Computed values

compound; space group; system; method; remark; calculated widest gap near the Fermi level [eV]; calculated gap between filled and empty levels [eV]
Al3GaP4; Amm2, orthorhombic; neutral V_Al (site 2 of 2), 32-atom host supercell; r²SCAN; doubtful: the moment doesn't fit the electron count, so bands are partly filled on this k-mesh; 1.150; 0.000